C₈H₁₄B₂F₈N₂ (P2₁/c)
functional: r2SCAN+rVV10
quadrupole coupling size (N): 0.395 MHz
highest NQR line (N): 0.314 MHz

Nd6CdSi2S14 (P3)
functional: r2SCAN meta-GGA
remark: 4f levels left out
theoretical least direct gap: 2.21 eV

FeBi₆P₂O₁₄F₂ (C2/c)
functional: r2SCAN+U
mean electron effective mass: 0.57 electron masses

NaInF4 (P31)
functional: r2SCAN meta-GGA
bulk modulus: 57 GPa

Ti6GaSb2 (P-62m)
functional: r2SCAN meta-GGA
electrons per atom (filled shells, Sb 5s): 1.5
band centre from the Fermi level (filled shells, Sb 5s): -10.43 eV
electrons per atom (filled shells, Sb 5p): 3.8
band centre from the Fermi level (filled shells, Sb 5p): -3.76 eV

RbTaTeO6 (Imma)
functional: HSE06 hybrid DFT
theoretical least direct gap: 4.56 eV
theoretical band gap with spin-orbit coupling: 4.12 eV
theoretical least direct gap with spin-orbit coupling: 4.57 eV

strontium sulphite (SrSO₃) (Pnma)
functional: r2SCAN meta-GGA
nearest neighbours (S–O): 1.53 Å
nearest neighbours (Sr–O): 2.62 Å

Be₃MnTi₄ (P4/mmm)
functional: r2SCAN meta-GGA
mean interband ε2 from 800 to 2500 nm: 28